Computed values

BaNbO2N (Pmc2_1, #26); r2SCANh; atomic volume: 14.4 Å³ per atom
Ra2Sn (Fm-3m, #225), (1 1 1) face; DFT-r2SCAN; γ_surf: 0.30 J/m2
MgSi11C11 (P3m1, #156), (11-22) face; DFT-PBEsol (remark: may be polar); γ_surf: 3.08 J/m2
vanadium dioxyfluoride (VO2F) (Pnma, #62); r2SCAN+rVV10; bulk modulus B_0: 38 GPa
InGa3N4 (Pmn21), (110) surface; DFT-r2SCAN; γ_surf: 1.78 J/m2
Cs2RbGaOS2 (P2_1/c, #14), (1 1 -1) face; DFT-r2SCAN; γ_surf: 0.24 J/m2
CoBeAl3 (Cmcm, #63); DFT-r2SCAN; bulk modulus B_0: 122 GPa
Be2TaBO6 (Ibam, #72); DFT-HSE06; theoretical band gap: 4.94 eV
ZrSn3O8 (P2/m, #10); r2SCAN, at 300 K with vibrations; mean atomic volume at T = 300 K (r²SCAN, lattice vibrations included): 12.39 Å³ per atom
MgZn3Sb4 (P21), temperature: 900, bands: hse06, carriers: holes, doping: 19; phonons at Γ and the response to a field (r2SCAN); ε_static as supplied to AMSET: 25.6; effective polar phonon energy: 16 meV
Sr4Ni3O9 (P321, #150), spin-unpolarized; r2SCAN+U; density ρ: 5.58 g/cm3; density of states at the Fermi energy: 1.149 per eV per atom
Sr3ScRhO6 (R-3c); DFT-r2SCAN; density ρ: 5.64 g/cm3; energy above the lowest-energy combination of other phases: -54 meV per atom; cohesive energy per atom: 5.73 eV atom⁻¹